DFT results

amorphous In-Zn oxide (In:Zn = 1:2), O atom (bonded to 3 In and 2 Zn at 2.15 to 2.53 Å), defect-free, quenched sample 7
functional: HSE06 on r²SCAN geometries
remark: such values missed their lab check; a learned potential made the glass
NQCC C_Q for ¹⁷O: -1.76 MHz

amorphous In-Ga oxide (In:Ga = 1:2), O atom (bonded to 3 Ga at 1.84 to 1.89 Å), defect-free, quenched sample 3
functional: HSE06 on r²SCAN geometries
remark: such values missed their lab check; a learned potential made the glass
NQCC C_Q for ¹⁷O: 6.66 MHz

amorphous In-Ga mixed oxide with a molar In-to-Ga ratio of 1:5, O atom (bonded to 3 Ga at 1.82 to 1.91 Å), melt-quench model no. 7, without defects
functional: HSE06 on r²SCAN geometries
remark: such values missed their lab check; a learned potential made the glass
NQCC C_Q for ¹⁷O: 4.97 MHz

amorphous multicomponent oxide with In, Ga and Zn cations in a mole ratio of 5:1:6, O atom (bonded to 2 In and 2 Zn; 2.80 Å from the defect) at an O vacancy with one H 2.7 Å away (charge -1; as H on metal; the missing O was bonded to 1 In and 3 Zn; the metals nearest to the vacant site are Zn at 1.6 Å, Zn at 1.8 Å, In at 2.0 Å, Zn at 2.2 Å and Zn at 3.1 Å)
functional: HSE06 on r²SCAN geometries
remark: such values missed their lab check; a learned potential made the glass; it may ionize in a larger cell; metals trap two of the electrons, and in HSE06 such forms are almost never as stable as charge +1
NQCC C_Q for ¹⁷O: -3.30 MHz

amorphous Ga-Zn mixed oxide with a molar Ga-to-Zn ratio of 1:1, O atom (bonded to 2 Ga and 1 Zn at 1.83 to 2.03 Å) (the higher in coupling of 2 such), melt-quench model no. 6, without defects
functional: HSE06 on r²SCAN geometries
remark: such values missed their lab check; a learned potential made the glass
NQCC C_Q for ¹⁷O: 5.31 MHz

amorphous Ga-Zn mixed oxide with a molar Ga-to-Zn ratio of 2:1, O atom (bonded to 2 Ga and 1 Zn; 3.23 Å from the defect) at an O vacancy with one H 2.2 Å away (charge -1; as H on metal; the missing O was bonded to 2 Ga and 1 Zn; the metals nearest to the vacant site are Ga at 1.2 Å, Zn at 1.9 Å, Ga at 2.4 Å, Ga at 2.7 Å and Zn at 3.1 Å)
functional: DFT-r2SCAN
remark: such values missed their lab check; a learned potential made the glass; metals trap two of the electrons
NQCC C_Q for ¹⁷O: 4.95 MHz
electric-field-gradient (EFG) asymmetry η: 0.81

amorphous In-Zn oxide (In:Zn = 2:1), O atom (bonded to 3 In and 1 Zn at 2.06 to 2.16 Å), defect-free, quenched sample 5
functional: HSE06 on r²SCAN geometries
remark: such values missed their lab check; a learned potential made the glass
NQCC C_Q for ¹⁷O: 2.05 MHz

amorphous multicomponent oxide with In, Ga and Zn cations in a mole ratio of 1:4:1, O atom (bonded to 1 In and 2 Ga; to 2 In and 2 Ga without the defect; 2.46 Å from the defect) at an O vacancy (charge 0; the missing O was bonded to 1 In, 2 Ga and 1 Zn; nearest metals Ga at 1.5 Å, Zn at 1.8 Å, In at 2.3 Å, Ga at 2.8 Å and Zn at 3.1 Å)
functional: DFT-r2SCAN
remark: such values missed their lab check; a learned potential made the glass
NQCC C_Q for ¹⁷O: 4.54 MHz
electric-field-gradient (EFG) asymmetry η: 0.46